{"formula": "Si2H6Te", "sg": "P-1", "xc": "r2SCAN+rVV10", "magnetic moment per atom [μ_B/atom]": 0.00}
{"formula": "Ru2TiSi", "sg": "Fm-3m", "xc": "r2SCAN+rVV10", "modulus of rigidity (G) [GPa]": 153, "E-modulus [GPa]": 387}
{"formula": "Cs2PtAs2", "sg": "Cmme", "xc": "r2SCAN", "magnetic moment per atom [μ_B/atom]": 0.00}
{"formula": "BaSi2 (barium disilicide)", "sg": "I4_1/amd", "case": "NSP calculation", "xc": "r2SCAN", "calculated band-gap energy [eV]": 0.00, "measured": "BaSi2 (orthorhombic): band gap 1.3 eV (polycrystal, resistivity vs temperature)"}
{"formula": "L21 LuCu2In", "xc": "r2SCAN", "density [g/cm^3]": 10.12, "energy above the lowest-energy combination of other phases [meV/atom]": 39, "cohesive energy E_c [eV per atom]": 3.98, "electronic density of states at the Fermi level N(E_F) [per eV per atom]": 0.33}
{"formula": "SnO", "sg": "Pca21", "xc": "optB86b-vdW", "density [g/cm^3]": 5.82, "energy above the lowest-energy combination of other phases [meV/atom]": 22, "measured": "SnO (tetragonal, P4/nmm): density 6.446 g/cm³ (273 K)"}
{"formula": "Li3BaAgS3", "sg": "Pmm2", "xc": "HSE06", "calculated smallest direct band-gap energy E_g,dir [eV]": 2.64, "density [g/cm^3]": 3.90}
{"formula": "LiFe2Ni6Ge4", "sg": "P6/mmm", "xc": "r2SCAN", "ΔH_f [eV per atom]": -0.18}
{"formula": "Sr3PCl3", "sg": "Pm-3m", "xc": "PBEsol's bands and phonons, by Fröhlich's formula", "Fröhlich polaron coupling constant (electron or hole, whichever is larger)": 2.1}
{"formula": "Ce3Si", "sg": "Pm-3m", "xc": "PBE", "volume [A^3/atom]": 24.1}
{"formula": "VO (vanadium monoxide)", "sg": "Pmmn", "xc": "r2SCAN+U", "calculated smallest direct band-gap energy E_g,dir [eV]": 2.70}
{"formula": "Na6O(SO4)2", "sg": "Fm-3m", "xc": "PBEsol, harmonic", "PBEsol frequency of the lowest zone-center optical mode (imaginary given as negative) [1/cm]": 55, "ω_max(Γ) (PBEsol, no NAC) [1/cm]": 1107, "lowest phonon frequency at cell-doubling q-points (PBEsol, negative if imaginary) [1/cm]": 70, "GGA-PBEsol frequency of the leading phonon instability (negative, 0 if absent) [1/cm]": 0, "highest phonon frequency calculated with PBEsol [1/cm]": 1173, "average phonon wavenumber in GGA-PBEsol [1/cm]": 390}
{"formula": "RbVWCl6", "sg": "Cm", "xc": "r2SCAN+U+rVV10", "ΔH_f [eV per atom]": -1.52}
{"formula": "KNiCoTe2", "sg": "I-4m2", "xc": "r2SCAN", "volume [A^3/atom]": 24.4}
{"formula": "K2LiCrF6", "sg": "P4/mmm", "xc": "r2SCAN+U", "maximum local magnetic moment [μ_B]": 2.36, "magnetisation μ_0M [T]": 0.00, "energy of the lowest non-ferromagnetic order relative to the ferromagnetic state [meV per magnetic atom]": -27}
{"formula": "ZrNb2O6", "sg": "P4_2/mnm", "xc": "PBE", "ΔH_f [eV per atom]": -2.76}